compound & space group & functional & result \\
\hline
LaPdSn$_3$ & I4mm, No. 107 & r²SCAN & logarithmic mean energy of the phonons that couple in r2SCAN 8.3 meV; product of λ and the phonons' mean square energy in r2SCAN 37 meV² \\
ordered Nb$_3$Sn$_{0.25}$Ge$_{0.75}$ & Fm-3, No. 202 & r²SCAN & logarithmic mean energy of the phonons that couple in r2SCAN 15.4 meV; London penetration depth without defects in r2SCAN 97 nm; coherence length without defects in r2SCAN 4 nm; spread of the superconducting gap over the Fermi surface in r2SCAN 32 %; product of λ and the phonons' mean square energy in r2SCAN 505 meV² \\
Sc$_2$ZrS$_4$ & Cmmm, No. 65 & r²SCAN & logarithmic mean energy of the phonons that couple in r2SCAN 17.7 meV; London penetration depth without defects in r2SCAN 59 nm; coherence length without defects in r2SCAN 174 nm; spread of the superconducting gap over the Fermi surface in r2SCAN 84 %; product of λ and the phonons' mean square energy in r2SCAN 280 meV² \\
Zr3TcOs2 & P-3m1 & r²SCAN & logarithmic mean energy of the phonons that couple in r2SCAN 18.5 meV; product of λ and the phonons' mean square energy 51 meV² \\
LiSnSe2 & I41/amd & r²SCAN & logarithmic mean energy of the phonons that couple in r2SCAN 11.2 meV; London penetration depth without defects in r2SCAN 59 nm; coherence length without defects in r2SCAN 197 nm; spread of the superconducting gap over the Fermi surface in r2SCAN 52 %; product of λ and the phonons' mean square energy in r2SCAN 116 meV² \\
Li$_5$InB$_4$ & P2/m, No. 10 & r²SCAN & logarithmic mean energy of the phonons that couple in r2SCAN 32.6 meV; London penetration depth without defects in r2SCAN 49 nm; coherence length without defects in r2SCAN 260 nm; spread of the superconducting gap over the Fermi surface in r2SCAN 254 %; product of λ and the phonons' mean square energy in r2SCAN 1708 meV²; thermodynamic critical field at 0 K 20 mT \\
Hf$_2$Cu & I4/mcm, No. 140 & r²SCAN & logarithmic mean energy of the phonons that couple in r2SCAN 7.7 meV; London penetration depth without defects in r2SCAN 81 nm; coherence length without defects in r2SCAN 19 nm; spread of the superconducting gap over the Fermi surface in r2SCAN 31 %; product of λ and the phonons' mean square energy in r2SCAN 138 meV² \\
Nb$_4$CoGe & P4/mcc, No. 124 & r²SCAN & logarithmic mean energy of the phonons that couple in r2SCAN 17.9 meV; London penetration depth without defects in r2SCAN 111 nm; coherence length without defects 42 nm; spread of the superconducting gap over the Fermi surface in r2SCAN 37 %; product of λ and the phonons' mean square energy in r2SCAN 250 meV² \\
Th$_2$Ge & I4/mcm, No. 140 & r²SCAN & logarithmic mean energy of the phonons that couple in r2SCAN 10.4 meV; product of λ and the phonons' mean square energy 40 meV² \\
CaRh$_3$B$_2$ & P6/mmm, No. 191 & r²SCAN & logarithmic mean energy of the phonons that couple in r2SCAN 26.0 meV; product of λ and the phonons' mean square energy in r2SCAN 208 meV²; thermodynamic critical field at 0 K 0 mT \\
Sn2SbAs & R-3m & r²SCAN & logarithmic mean energy of the phonons that couple in r2SCAN 11.6 meV; London penetration depth without defects in r2SCAN 30 nm; coherence length without defects in r2SCAN 780 nm; spread of the superconducting gap over the Fermi surface in r2SCAN 22 %; product of λ and the phonons' mean square energy in r2SCAN 88 meV² \\
ErNb$_3$C$_4$ & R-3m, No. 166 & r²SCAN & logarithmic mean energy of the phonons that couple in r2SCAN 24.0 meV; London penetration depth without defects in r2SCAN 62 nm; coherence length without defects in r2SCAN 14 nm; spread of the superconducting gap over the Fermi surface in r2SCAN 30 %; product of λ and the phonons' mean square energy in r2SCAN 1592 meV²; depairing current density without defects 184 MA/cm² \\
L10 PtZn & P4/mmm & r²SCAN & logarithmic mean energy of the phonons that couple in r2SCAN 12.0 meV; product of λ and the phonons' mean square energy in r2SCAN 34 meV² \\
CaIrAl & Cmcm, No. 63 & r²SCAN & logarithmic mean energy of the phonons that couple in r2SCAN 12.7 meV; London penetration depth without defects in r2SCAN 47 nm; coherence length without defects in r2SCAN 4385 nm; product of λ and the phonons' mean square energy in r2SCAN 128 meV² \\
TlSe & R-3m & r²SCAN & logarithmic mean energy of the phonons that couple in r2SCAN 5.7 meV; London penetration depth without defects in r2SCAN 106 nm; coherence length without defects in r2SCAN 3010 nm; product of λ and the phonons' mean square energy in r2SCAN 39 meV² \\
PdIn$_2$Te$_3$ & R-3m, No. 166 & r²SCAN & logarithmic mean energy of the phonons that couple in r2SCAN 6.6 meV; London penetration depth without defects in r2SCAN 57 nm; coherence length without defects in r2SCAN 98 nm; spread of the superconducting gap over the Fermi surface in r2SCAN 43 %; product of λ and the phonons' mean square energy in r2SCAN 71 meV² \\
ThPd2Ge2 & I4/mmm & r²SCAN & logarithmic mean energy of the phonons that couple in r2SCAN 10.0 meV; London penetration depth without defects in r2SCAN 48 nm; coherence length without defects in r2SCAN 876 nm; product of λ and the phonons' mean square energy in r2SCAN 83 meV² \\
RuRhAs$_2$ & Pmn2$_1$, No. 31 & r²SCAN & logarithmic mean energy of the phonons that couple in r2SCAN 12.4 meV; London penetration depth without defects in r2SCAN 76 nm; coherence length without defects in r2SCAN 466 nm; spread of the superconducting gap over the Fermi surface in r2SCAN 69 %; product of λ and the phonons' mean square energy in r2SCAN 127 meV² \\
Tc$_2$RuSi$_2$ & I4/mmm, No. 139 & r²SCAN & logarithmic mean energy of the phonons that couple in r2SCAN 24.4 meV; London penetration depth without defects 55 nm; coherence length without defects in r2SCAN 141 nm; spread of the superconducting gap over the Fermi surface in r2SCAN 87 %; product of λ and the phonons' mean square energy in r2SCAN 405 meV² \\
D022-TiGa$_3$ & - & r²SCAN & logarithmic mean energy of the phonons that couple in r2SCAN 18.8 meV; product of λ and the phonons' mean square energy in r2SCAN 110 meV² \\
CaRu$_2$P$_2$ & I4/mmm, No. 139 & r²SCAN & logarithmic mean energy of the phonons that couple in r2SCAN 19.1 meV; product of λ and the phonons' mean square energy in r2SCAN 209 meV² \\
Tc$_6$RuRh & P-6m2, No. 187 & r²SCAN & logarithmic mean energy of the phonons that couple in r2SCAN 19.4 meV; London penetration depth without defects in r2SCAN 41 nm; coherence length without defects in r2SCAN 53 nm; spread of the superconducting gap over the Fermi surface in r2SCAN 70 %; product of λ and the phonons' mean square energy in r2SCAN 335 meV² \\
SrPtCd & Pnma, No. 62 & r²SCAN & logarithmic mean energy of the phonons that couple in r2SCAN 9.6 meV; product of λ and the phonons' mean square energy 26 meV² \\
CaTi$_2$N$_3$ & Immm, No. 71 & r²SCAN & logarithmic mean energy of the phonons that couple in r2SCAN 37.9 meV; London penetration depth without defects in r2SCAN 80 nm; coherence length without defects in r2SCAN 784 nm; spread of the superconducting gap over the Fermi surface in r2SCAN 202 %; product of λ and the phonons' mean square energy in r2SCAN 848 meV² \\